With r2SCAN+rVV10, we obtain for the band of the bend of OH bonded to Hf and Si (one mode per cell) at the reacting site after the step La-O-H* + HfCl4 → La-O-HfCl3* + HCl (earlier: LaCp3 binds at O-H and loses Cp as CpH, then H2O replaces the grafted group's Cp with OH, releasing CpH (twice)) on (101)-oriented alpha-cristobalite SiO₂ with 4.9 Q3 Si-OH surface sites per nm² (1.6 nm² cell) (remark: not checked against measurements; the product may have lower forms) an infrared intensity per cell for polarization perpendicular to the surface of 240 km/mol.